At the r2SCAN level, the iron cobalt gallium telluride Fe8Co8Ga5Te4 [P4/mmm, tetragonal] shows a volumetric mass density of 7.40 g/cc, an E_hull (compound itself excluded from the hull) of 382 meV/atom, a cohesive energy per atom of 3.85 eV atom⁻¹ and a N(EF) of 0.47 per eV per atom.
At the optB86b-vdW level, CsLiO [R-3m] shows a volumetric mass density of 4.42 g/cc and an E_hull (compound itself excluded from the hull) of 134 meV/atom.
At the r2SCAN level, the hafnium nickel phosphide HfNi4P4 [P4/mmm, tetragonal] shows a volumetric mass density of 7.12 g/cc, an E_hull (compound itself excluded from the hull) of 102 meV/atom, a cohesive energy per atom of 4.92 eV atom⁻¹ and a N(EF) of 0.46 per eV per atom.
According to r2SCAN+rVV10, Li2VS2 [P-3m1] has a volumetric mass density of 2.82 g/cc, an E_hull (compound itself excluded from the hull) of 79 meV/atom and a cohesive energy per atom of 4.23 eV atom⁻¹.
At the r2SCAN level, the strontium lanthanum indium arsenide SrLaIn2As3 [P3m1, trigonal] shows a volumetric mass density of 5.55 g/cc, an E_hull (compound itself excluded from the hull) of 33 meV/atom and a cohesive energy per atom of 3.80 eV atom⁻¹.
At the r2SCAN+rVV10 level, Rb4SeS5 [Pmc2_1, orthorhombic] shows a volumetric mass density of 3.23 g/cc, an E_hull (compound itself excluded from the hull) of -2 meV/atom and a cohesive energy per atom of 3.12 eV atom⁻¹.
According to r2SCAN, wittichenite (BiCu3S3) has a volumetric mass density of 6.12 g/cc, an E_hull (compound itself excluded from the hull) of 12 meV/atom and a cohesive energy per atom of 3.55 eV atom⁻¹. As measured, it has a density of 6.19 g/cm³ (wittichenite, calculated from X-ray cell).
At the r2SCAN level, BaLaGaTaN3 [Cmcm] shows a volumetric mass density of 7.24 g/cc, a cohesive energy per atom of 5.78 eV atom⁻¹ and a N(EF) of 0.099 per eV per atom.